DFT (r2SCAN) gives Mg2Ag3Ga4 (C2/m) a formation energy of -0.04 eV/atom. DFT (r2SCAN) predicts that PbTiSiO5 (C2/c) has a formation energy of -2.71 eV/atom. DFT (r2SCAN) gives Zr4AsP3 (R-3m) a formation energy of -1.46 eV/atom. DFT (r2SCAN) predicts that NaAcTc2O8 (I-4) has a formation energy of -2.14 eV/atom. DFT (r2SCAN) predicts that CaNiPN (P4/nmm) has a formation energy of -1.10 eV/atom. DFT (r2SCAN) gives MgPdTi6S12 (C2/m) a formation energy of -1.49 eV/atom. DFT (r2SCAN) predicts that Ni6Zn2Al (P-62m) has a formation energy of -0.18 eV/atom. DFT (r2SCAN) gives LaRuGe2 (Pnma) a formation energy of -0.72 eV/atom. DFT (r2SCAN) gives Ta3CoAl2C (Fd-3m) a formation energy of -0.61 eV/atom. DFT (r2SCAN) gives Cs3VO(CO3)(O2)2 (Cm) a formation energy of -1.81 eV/atom. DFT (r2SCAN) predicts that Sc3Co2 (C2/m) has a formation energy of -0.13 eV/atom. DFT (r2SCAN) gives K2LiInP2 (Cmce) a formation energy of -0.67 eV/atom.